Computed values

Task: estimate the HSE06 ΔSCF on r2SCAN+rVV10 geometries result for a C atom (bonded to H and 2 C; one of 3 alike) of intact adsorbed ZrCp(NMe2)3 on hydroxylated monoclinic ZrO2(-111), with 4.5 bridging OH per nm² (coverage 0.75 per nm²) (remark: its lab check passed, but had no case like this; partly dissociated, with a bond stretched by over 18%; a bond of the surface opens).
Answer: C 1s core-level binding energy (CLBE, from the surface's pre-adsorption vacuum level, aligned to one measured peak) 288.27 eV

Task: estimate the r2SCAN ΔSCF on r2SCAN+rVV10 geometries result for a C atom (in C5H9O2; bonded to H and 2 C) of reacted acetylacetone (enol) (turned into C5H9O2 (with H from the slab, on Si)) on α-cristobalite SiO₂(101) (Si-H density 4.9 nm⁻²) (adsorbed at a surface density of 0.61 × 10¹⁴ per cm²) (remark: its lab check passed, but had no case like this; other products may be lower).
Answer: C 1s core-level binding energy (CLBE, from the surface's pre-adsorption vacuum level, aligned to one measured peak) 289.17 eV

Task: estimate the r2SCAN ΔSCF on r2SCAN+rVV10 geometries result for a C atom (in C5H3F6O2; bonded to H and 2 C) of reacted hexafluoroacetylacetone (enol) (turned into C5H3F6O2 (with H from the slab, on Si)) on (110) face of silicon whose topmost atoms each carry a single hydrogen atom (adsorbed at a surface density of 0.80 × 10¹⁴ per cm²) (remark: its lab check passed, but had no case like this; other products may be lower).
Answer: C 1s core-level binding energy (CLBE, from the surface's pre-adsorption vacuum level, aligned to one measured peak) 289.61 eV

Task: estimate the r2SCAN ΔSCF on r2SCAN+rVV10 geometries result for a C atom (bonded to H and C, and to Hf of the surface) of intact adsorbed C2H2 on monoclinic HfO₂(1̄11) hydroxylated to 2.3 bridged and 2.3 terminal OH groups/nm² (adsorbed at a surface density of 0.76 × 10¹⁴ per cm²) (remark: its lab check passed, but had no case like this; a bond of the surface opens).
Answer: C 1s core-level binding energy (CLBE, from the surface's pre-adsorption vacuum level, aligned to one measured peak) 287.66 eV